Computed values

Heusler Au2InNd was studied in r2SCAN (remark: metallic, and in good metals electrons carry most of the heat), where its κel at 300 K from the Wiedemann–Franz relation equals 22 W/(m K), its B/G ratio equals 4.92, its longitudinal wave velocity equals 3.11 km/s, its shear sound velocity equals 1.25 km/s, its average sound speed v_avg equals 1.41 km/s, its Debye temperature TD equals 149 K and its minimal lattice thermal conductivity (k_min) equals 0.39 W/(m K). Within r2SCAN+U, perovskite neodymium chromite is found to have a mh* along a of 3.6 m_e, a hole effective mass along b of 4.0 m_e and an effective hole mass along the crystallographic c axis of 4.5 m_e. CuMg3Y [No. 107] was studied in r2SCAN, where its ε2 at 3 eV excluding the intraband (Drude) term equals 10 and its ε2 at 5 eV excluding the intraband (Drude) term equals 2.8. BCoY [No. 129] was studied in r2SCAN+rVV10, where its ε2 at 3 eV excluding the intraband (Drude) term equals 7.3 and its ε2 at 5 eV excluding the intraband (Drude) term equals 6.6. C18H11N3O2 [No. 1] was studied in r2SCAN+rVV10, where its volume per atom equals 10 Å3/atom. InLiP2Se6 [No. 5] was studied in r2SCAN+rVV10 shifted to the HSE06 gap, where its long-wavelength refractive index equals 2.65, its high-frequency dielectric constant equals 7.04, its refractive index n (λ = 589 nm) equals 2.89, its long-wavelength refractive-index anisotropy equals 0.366, its Δn(589 nm) equals 0.484 and its photon energy at which the direct absorption coefficient reaches 1 μm⁻¹ equals 2.76 eV. Within r2SCAN, AgNi2Se3 [No. 164] is found to have a modulus of rigidity (G) of 23.2 GPa, an E-modulus of 62.3 GPa, a ν of 0.34, a mass density of 6.96 g/cm3, a hydrostatic bulk modulus of 63.1 GPa and a universal anisotropy of 1.7. Within r2SCAN+U shifted to the HSE06 gap, Ba2Fe2O6Sr [No. 139] is found to have a photon energy at which the direct absorption coefficient reaches 1 μm⁻¹ of 3.86 eV, a calculated excess of the optical onset over the energy gap of 0.54 eV, a photon energy at which the direct absorption coefficient reaches 10 μm⁻¹ of 4.04 eV, a linear absorption coefficient (direct transitions, 589 nm) of 0.00 per μm and an ideal PCE at 0.5 μm absorber thickness (direct transitions only) of 0.2 %.